First-principles data

Q: What does r2SCAN give for oxygen vacancy with incorporated nitrogen near the interface between amorphous SiO2 and the amorphous InGaZnO4 beneath it (depth in a-InGaZnO4 = 0.8 Å, relative to interface 1) (remark: one site in one model; a lower structure may be missing; the passivant doesn't stay bonded at the defect; includes a wider rearrangement of the stack; an unsure charge correction; its depth differs with its charge; not checked against measurements)?
A: The energy of reaction for passivation, atoms referenced to N2 molecules, Fermi energy at midgap of a-InGaZnO4 (negative = exothermic) is 1.09 eV and the reaction energy of passivation by NH3 with release of 3/2 H2, Fermi level at midgap of amorphous InGaZnO4 (negative = exothermic) is 2.08 eV.